GaAs, N-vacancy pair (N_As–V_Ga), charge -1, spin 1, about Cs symmetry, nucleus: As with 4 Ga at 2.45 to 2.48 Å, 4.08 Å from the atom with the most spin, mean of 2 alike | r2SCAN on HSE06 geometries (remark: the isotropic part lacks core polarization; in a test radical the isotropic part was over 25% off the all-electron value) | isotropic part of the ⁷⁵As hyperfine interaction: 12.5 MHz | axial hyperfine interaction parameter b for ⁷⁵As (where A∥ = a + 2b): 9.05 MHz
alpha-quartz SiO2 (P3221), As on Si's site next to interstitial O, charge 0, spin 1/2, about C1 symmetry, nucleus: As with 5 O at 1.71 to 1.78 Å, part of the defect, 1.72 Å from the atom with the most spin | hybrid DFT (HSE06) (remark: the isotropic part lacks core polarization; in a test radical the isotropic part was over 25% off the all-electron value) | isotropic part of the ⁷⁵As hyperfine interaction: -148 MHz | axial hyperfine interaction parameter b for ⁷⁵As (where A∥ = a + 2b): -3.00 MHz